DFT results

Compound  Space group  Case  Method  Remark  Mean change in bond length on relaxing from the ideal cut [%]  Largest distance between nuclei across the wire [Å]
Al3Zr  I4/mmm, no. 139  free-standing 1.36 nm diameter [110] nanowire, D0_23, 48-atom axial repeat (Al36Zr12)  r²SCAN  magnetic here, unlike the bulk, perhaps spuriously  -1.0  12.9
Ir  Fm-3m, no. 225  free-standing 2.15 nm diameter [110] nanowire, 69 atoms/cell  r²SCAN  -  -0.8  21.4
Ta  Im-3m  free-standing 2.04 nm diameter [100] nanowire, 60 atoms per repeat  r²SCAN  -  -1.2  19.5
OsSi  Pm-3m, no. 221  free-standing 1.18 nm diameter [110] nanowire, 36 atoms/cell, cell formula Os18Si18  r²SCAN  magnetic here, unlike the bulk, perhaps spuriously  -1.2  10.7
SiTa2  I4/mcm, no. 140  free-standing 0.64 nm diameter [001] nanowire, 10 atoms/cell, cell formula Ta6Si4  r²SCAN  magnetic here, unlike the bulk, perhaps spuriously  -1.7  4.6
TaN  Fm-3m  free-standing 0.99 nm diameter [100] nanowire, 32 atoms per repeat, as Ta16N16  r²SCAN  magnetic here, unlike the bulk, perhaps spuriously  0.6  9.1